Simulation summary

[r2SCAN] palladium containing dissolved gallium at 650 kelvin: segregation free energy at grain boundaries (ΔF_seg) = -0.354 eV, E_seg at the most stable site = -0.627 eV, misfit volume ΔV = -1.441 Å3
[r2SCAN+rVV10] monolayer BiOCl on NiSi2(110): ideal work of separation (unrelaxed) = 0.265 J/m2, interfacial separation d_int = 3.354 Å, contact work function = 4.853 eV, ΔE_vac on adding the sheet = -0.277 eV